With PBE, we obtain for KFeCr2O8 (C2/m, no. 12) (+2% biaxial strain in the (001) plane) an a-axis lattice constant of 9.124 Å, a b lattice parameter of 5.639 Å, a unit cell dimension c of 7.685 Å, a mass density of 2.748 g/cm3, a nearest-neighbor distance averaged over all atoms of 1.784 Å and a shortest Cr nearest-neighbour distance of 1.617 Å. With PBEsol, we obtain for Co2Cu3 (R-3m, no. 166) (-1.5% biaxial strain in the (0001) plane) a calculated band-gap energy of 0.00 eV. With SCAN, we obtain for ordered GaTe0.5Se0.5 (R3m, no. 160) (remark: doubtful: it includes the strain energy of another functional's geometry) an enthalpy of formation of -0.47 eV atom⁻¹. With PBEsol, we obtain for ZrSn3Te8 (R-3m, no. 166) an enthalpy of formation of -0.25 eV atom⁻¹.